{"compound": "P42/mnm SnO₂ containing 5.7×10²⁰ S atoms/cm³ in place of 1.04% of the O atoms", "system": "neutral dopant superlattice, lattice fixed at the undoped r2SCAN value, C_s site, without SOC", "method": "TASK on r2SCAN geometries", "remark": "not checked against measurements; another form is close in energy, and other methods may prefer it", "theoretical average energy of the S p in-gap band measured from the valence-band maximum [eV]": 0.43, "theoretical lower edge of the S p gap level relative to the VBM [eV]": 0.42, "theoretical upper edge of the S p gap level relative to the VBM [eV]": 0.45, "occupation of the S p level between the VBM and CBM [%]": 100, "percentage of the S p defect level within the gap projected onto S [%]": 48}